Simulation summary

compound & symmetry & case & method & total magnetic moment per atom [μB/atom] \\
\hline
RuPBr & #187 & at a pressure of 1.5 GPa & rVV10 & 0.6 \\
CsMn$_{2}$Ta$_{3}$O$_{10}$ & #123 & - & DFT-r2SCAN & 0.6 \\